Calculated properties

compound & space group & method & theoretical smallest direct gap [eV] \\
\hline
triclinic CaAgAuSiTe3Se & No. 1 & PBEsol & 0.543 \\